orthorhombic TcF6 | r2SCAN+rVV10 | main component V_zz of the EFG tensor at Tc 18.2 ×10²¹ V/m² | EFG asymmetry parameter η at the Tc site 0.25 | size of the Tc NMR quadrupolar coupling C_Q 56.7 MHz | highest-frequency Tc NQR line 9.41 MHz
C19H15N2P (P-1) | r2SCAN+rVV10 | main component V_zz of the EFG tensor at P -14.8 ×10²¹ V/m² | EFG asymmetry parameter η at the P site 0.51
Ba2Zn3Bi4 (Cmce) | r2SCAN+rVV10 | main component V_zz of the EFG tensor at Ba -2.19 ×10²¹ V/m² | EFG asymmetry parameter η at the Ba site 0.10 | size of the Ba NMR quadrupolar coupling C_Q 12.5 MHz | highest-frequency Ba NQR line 6.25 MHz
Rb2PdCl2F4 (I4/mmm) | r²SCAN | main component V_zz of the EFG tensor at Rb 3.40 ×10²¹ V/m² | EFG asymmetry parameter η at the Rb site 0.00 | size of the Rb NMR quadrupolar coupling C_Q 11.0 MHz | highest-frequency Rb NQR line 5.49 MHz | main component V_zz of the EFG tensor at Cl 26.6 ×10²¹ V/m² | EFG asymmetry parameter η at the Cl site 0.00
Sr4IrZn (C2/c) | r²SCAN | main component V_zz of the EFG tensor at Zn 0.90 ×10²¹ V/m² | EFG asymmetry parameter η at the Zn site 0.59 | size of the Zn NMR quadrupolar coupling C_Q 2.65 MHz | highest-frequency Zn NQR line 0.749 MHz
Fe2TiSn (P4/mmm) | r²SCAN | main component V_zz of the EFG tensor at Fe -3.79 ×10²¹ V/m² | EFG asymmetry parameter η at the Fe site 0.36 | main component V_zz of the EFG tensor at Ti -2.15 ×10²¹ V/m² | EFG asymmetry parameter η at the Ti site 0.00 | size of the Ti NMR quadrupolar coupling C_Q 12.8 MHz | highest-frequency Ti NQR line 2.75 MHz
CsZnSbTe3 (Cmcm) | r2SCAN+rVV10 | main component V_zz of the EFG tensor at Cs 4.84 ×10²¹ V/m² | EFG asymmetry parameter η at the Cs site 0.16 | size of the Cs NMR quadrupolar coupling C_Q 0.402 MHz | highest-frequency Cs NQR line 0.086 MHz | main component V_zz of the EFG tensor at Zn -2.40 ×10²¹ V/m² | EFG asymmetry parameter η at the Zn site 0.30
SrPd4Si12 (Im-3) | r²SCAN | main component V_zz of the EFG tensor at Sr 0.00 ×10²¹ V/m² | main component V_zz of the EFG tensor at Pd 1.23 ×10²¹ V/m² | EFG asymmetry parameter η at the Pd site 0.00 | size of the Pd NMR quadrupolar coupling C_Q 19.6 MHz | highest-frequency Pd NQR line 5.88 MHz | main component V_zz of the EFG tensor at Si -2.42 ×10²¹ V/m²
Rb4BiF (Cmcm) | r2SCAN+rVV10 | main component V_zz of the EFG tensor at Bi -11.6 ×10²¹ V/m² | EFG asymmetry parameter η at the Bi site 0.40 | size of the Bi NMR quadrupolar coupling C_Q 118 MHz | highest-frequency Bi NQR line 19.5 MHz | main component V_zz of the EFG tensor at F 1.43 ×10²¹ V/m² | EFG asymmetry parameter η at the F site 0.28
SrEuAl3O7 (Cmm2) | r²SCAN | main component V_zz of the EFG tensor at Sr -7.35 ×10²¹ V/m² | EFG asymmetry parameter η at the Sr site 0.35 | size of the Sr NMR quadrupolar coupling C_Q 54.2 MHz | highest-frequency Sr NQR line 8.95 MHz
RbCaMn2I8 (P-3) | r2SCAN+U+rVV10 | main component V_zz of the EFG tensor at Rb -0.07 ×10²¹ V/m² | EFG asymmetry parameter η at the Rb site 0.00 | size of the Rb NMR quadrupolar coupling C_Q 0.215 MHz | highest-frequency Rb NQR line 0.107 MHz | main component V_zz of the EFG tensor at Ca -0.43 ×10²¹ V/m² | EFG asymmetry parameter η at the Ca site 0.00
Sr2MgZn2 (Immm) | r²SCAN | main component V_zz of the EFG tensor at Sr 2.01 ×10²¹ V/m² | EFG asymmetry parameter η at the Sr site 0.98 | size of the Sr NMR quadrupolar coupling C_Q 14.8 MHz | highest-frequency Sr NQR line 2.27 MHz | main component V_zz of the EFG tensor at Mg 1.43 ×10²¹ V/m² | EFG asymmetry parameter η at the Mg site 0.06